{"compound": "initially bare 4H-SiC(11-20), after adsorbing 22.4 F per nm²", "system": "removal of one surface atom as CF4(g), 1.07 nm² cell", "method": "RPBE//r²SCAN+rVV10", "remark": "not checked against measurements; a rebuilt layer, which a real surface needn't reach; an upper bound", "E_removal (easiest site found, any ligands from the surface) [eV]": 6.96}
{"compound": "the aqueous cleavage of the Si-Si bond of Si(SiH3)F2-SiH3 (a cluster model of silicon) by F⁻", "system": "6 further explicit waters, etchant at 1 mol/L, associative path", "method": "ωB97M-V/SMD//B3LYP-D4", "remark": "this method missed its lab check", "electronic complexation energy (reactant complex minus separated reactants) [kJ mol⁻¹]": -45.2, "electronic energy of the first transition state relative to the separated reactants (Si-F forms and Si-O forms) [kJ/mol]": -17.5, "electronic energy of adduct IM1 with respect to the separated reactants [kJ mol⁻¹]": -58.8, "second-transition-state electronic energy ΔE measured from the isolated reactants (Si–Si bond scission) [kJ mol⁻¹]": -19.1, "electronic energy of the second intermediate (bond cleaved, new group on the central atom) relative to the separated reactants [kJ mol⁻¹]": -32.3, "electronic energy of the hydrogen-transfer transition state (TS3) referenced to the infinitely separated reactants [kJ mol⁻¹]": -21.3}
{"compound": "polar orthorhombic (Pca21) Hf0.5Zr0.5O2 with Al on 6.25% of the cation sites and W on 3.12% of the cation sites", "system": "stress-free, one quasi-random Zr15Hf14Al2WO64 cell, uniform polarization reversal with oxygen crossing the cation planes, through Pbcm", "method": "GGA-PBEsol", "remark": "not checked against measurements", "ΔE_sw (switching barrier) [meV per formula unit]": 151.6, "relative energy of the reversed state (initial state = 0, dopants not redistributed) [meV per formula unit]": 9.3, "half of the polarisation reversal 2P_s along the c-axis [μC/cm2]": 76.7}
{"compound": "amorphous indium gallium zinc oxide with an atomic ratio of In:Ga:Zn = 3:2:1", "system": "O atom (bonded to 3 In at 2.03 to 2.12 Å), defect-free, quenched sample 6", "method": "r²SCAN with semicore states", "remark": "such values missed their lab check; a learned potential made the glass; the sign means little, as η is near 1", "electric quadrupole coupling constant C_Q of the O-17 nucleus [MHz]": 4.93}
{"compound": "the reaction CH3CH2OH* → CH3CHOH* + H* on Rh(111) precovered with 2.5 Me-amd per nm²", "system": "1.57 nm² cell, Me-amd: N,N'-dimethylacetamidinate", "method": "RPBE//rev-vdW-DF2", "remark": "not checked against measurements", "ΔE_rxn (species adsorbed separately) [eV]": 0.44}
{"compound": "HF2⁻-mediated Si–O bond scission in the SiO2 model cluster SiF3-OSiH3 in water", "system": "2 further explicit waters, etchant at 1 mol/L, associative path", "method": "LC-ωPBE-D3(BJ)/SMD//B3LYP-D4", "remark": "this method missed its lab check; no saddle was found, so a constrained structure stands in for it", "free energy of the Si–F bond-forming transition state TS1 relative to the isolated reactants at 25 °C [kJ mol⁻¹]": 30.8}
{"compound": "monoclinic ZrO2", "space_group": "P21/c", "system": "Ca on Zr's site, charge -1, spin 1/2, about C1 symmetry, nucleus: Zr with 7 O at 2.05 to 2.24 Å, 2.22 Å from the atom with the most spin", "method": "DD-PBE0 on HSE06 geometries", "remark": "this charge is never the stable one; the isotropic part lacks core polarization", "⁹¹Zr anisotropic hyperfine coupling constant b (A∥ = a + 2b) [MHz]": 0.51}
{"compound": "subsurface interstitial B under the ferromagnetic Ni(100) surface", "system": "1.8 B atoms/nm², most stable site 2.15 to 4.3 Å deep", "method": "rev-vdW-DF2", "height of B relative to the top atomic plane of the clean surface [Å]": -3.38, "nearest B–Ni separation [Å]": 1.88, "q_Bader(B) [e]": 0.04, "Δm of the slab [μ_B]": -2.1}
{"compound": "the gas-phase protolysis Sc(Me-amd)3 + N2H4 → Sc(Me-amd)2(NH2NH) + HMe-amd", "system": "HMe-amd: N,N'-dimethylacetamidine, Me-amd: N,N'-dimethylacetamidinate", "method": "transition-state theory with Eckart tunneling on PBE0-D3(BJ)//ωB97X-D3(BJ)", "remark": "the same calculation in ωB97M-V missed its lab check on rates; overstated, as the saddle lies below the reactants", "log10 of the high-pressure-limit rate constant (cm³ molecule⁻¹ s⁻¹) at 100 °C": -14.6, "log10 of the high-pressure-limit rate constant (cm³ molecule⁻¹ s⁻¹) at 200 °C": -13.0, "log10 of the high-pressure-limit rate constant (cm³ molecule⁻¹ s⁻¹) at 300 °C": -12.9, "log10 of the high-pressure-limit rate constant (cm³ molecule⁻¹ s⁻¹) at 400 °C": -13.1}
{"compound": "the gas-phase abstraction Sn(CH3)4 + Br → Sn(CH2)(CH3)3 + HBr", "method": "PBE0-D3(BJ) on a saddle from the learned potential OrbMol-v2", "remark": "not checked against measurements; DFT didn't confirm this saddle", "E_elec(TS) − E_elec(separated reactants) on the doublet surface [kJ mol⁻¹]": 21.6}
{"compound": "indium-doped wurtzite Zn0.67Mg0.33O (4.17% of the cation sites) with 2.08% compensating cation vacancies", "system": "stress-free, one quasi-random Zn29Mg16In2O48 cell, single domain", "method": "r²SCAN+rVV10", "remark": "not checked against measurements", "piezoelectric constant e31 [C/m²]": -0.59, "piezoelectric constant e15 [C/m²]": -0.44, "thin-film piezoelectric stress constant e31,f (clamped) [C/m²]": -1.75}
{"compound": "hexagonal gallium mononitride", "system": "(Fe_Ga–P_N) defect complex, charge +1, spin 2, about C3v symmetry, nucleus: Ga with 4 N at 1.94 to 1.99 Å, 4.76 Å from the atom with the most spin", "method": "PBEsol on HSE06 geometries", "remark": "may be spin-contaminated; the isotropic part lacks core polarization", "⁶⁹Ga isotropic hyperfine coupling [MHz]": 0.75, "axial hyperfine coupling constant b of ⁶⁹Ga (with A∥ = a + 2b) [MHz]": 0.30}
{"compound": "the reaction HCOOH* → COOH* + H* on Ru(10-15) precovered with 1.8 acac per nm²", "system": "1.69 nm² cell, acac: acetylacetonate", "method": "optB88-vdW//rev-vdW-DF2", "remark": "the same calculation in rev-vdW-DF2 missed its lab check on clean surfaces' barriers; the saddle is mainly another motion than the bond's breaking", "E_TS − E_IS, with the adsorbed reactant as initial state [eV]": 0.21, "reverse barrier height, E_b,rev, from products at infinite separation on the surface [eV]": 0.84}
{"compound": "a-Si3N4 with NH2 and NH surface densities of 4.3 and 4.3 nm⁻²", "system": "band of the antisymmetric deformation of CH3 bonded to N (12 modes per cell) at the reacting site after the step N-H* + Hf(NMe2)4 → N-Hf(NMe2)3* + HNMe2, 1.2 nm² cell", "method": "GGA-PBEsol", "remark": "not checked against measurements; one small patch, and a learned potential made the glass; the product may have lower forms", "infrared band strength per cell for out-of-plane polarisation [km/mol]": 16}
{"compound": "the aqueous conversion of [Ce(C2O4)(H2O)7]⁺ (capped square antiprismatic, doublet, ligand bound by 2 carboxyl O) to [Ce(C2O4)(H2O)5]⁺ (capped trigonal prismatic, doublet, ligand bound by 2 carboxyl O)", "system": "balanced by liquid water; ligand, in any protonation state: oxalate", "method": "r²SCAN-D4/SMD//B3LYP-D4 with no outer waters", "remark": "not checked against measurements; Ce's f orbital was held fixed, which can move it by several kJ/mol", "standard Gibbs energy change (ΔG°, 25 °C) [kJ mol⁻¹]": 8.9}
{"compound": "clean Al(111) single-crystal surface", "system": "ordered monolayer of the phosphonic acid C6H7O3P (R-PO(OH)2 → RPO3* + H2, R = phenyl), 4.15 molecules per nm², 2 per cell", "method": "r²SCAN+rVV10 on rev-vdW-DF2 geometries", "remark": "not checked against measurements; a thicker slab binds a little more weakly", "reaction energy per molecule relative to the uncoated surface and gas-phase molecules (negative = favorable) [eV]": -3.68}